DFT results

PET-OMAD-S (machine-learned potential) predicts that the (110) surface of Ca3 Mg4 Sc1 [P4/mmm, #123] (5.3 Å thick film) has a surface formation energy of 0.60 J/m². DFT (PBEsol) predicts that the (10-11) surface of Ir2Pd3 [R-3m] (9.4 Å film) has a surface formation energy of 2.43 J/m². vdW-DF3-opt1 gives the (100) surface of Ni2 Pt1 W1 [I$\bar{4}$m2, #119] (5.5 Å thick film) (remark: doubtful: it includes the strain energy of another functional's geometry) a surface formation energy of 3.05 J/m². DFT (PBEsol) predicts that the (110) surface of Al4 Co1 Cu2 [C2/m, #12] (7.9 Å thick film) has a surface formation energy of 1.32 J/m².